Calculated properties

r²SCAN run on InGa7N8 (Cm), self-trapped hole (remark: no self-trapped carrier was found) finished: self-trapping energy = 0.00 eV
r²SCAN run on PbFCl-type NdSF, self-localized electron (remark: no self-trapped carrier was found) finished: self-trapping energy = 0.00 eV
r²SCAN run on wurtzite zinc selenide, self-trapped hole (STH) (remark: no self-trapped carrier was found) finished: self-trapping energy = 0.00 eV
r2SCAN+rVV10 run on kermesite (antimony oxysulfide), self-localized electron (remark: no self-trapped carrier was found) finished: self-trapping energy = 0.00 eV
r²SCAN run on CuAu-ordered Ga2AsP (P-4m2), self-trapped hole (remark: no self-trapped carrier was found) finished: self-trapping energy = 0.00 eV
r2SCAN+rVV10 run on β-tellurium dioxide (Pbca), self-localized electron (remark: no self-trapped carrier was found) finished: self-trapping energy = 0.00 eV
r²SCAN run on Mg2GeSe4 (Pnma), self-localized electron (remark: no self-trapped carrier was found) finished: self-trapping energy = 0.00 eV
r²SCAN run on Bi2P4O13 (C2/c), self-localized electron finished: self-trapping energy = 1.31 eV, trap level below the conduction band edge = 3.32 eV, lattice deformation energy = 2.01 eV, activation energy for hopping = 0.67 eV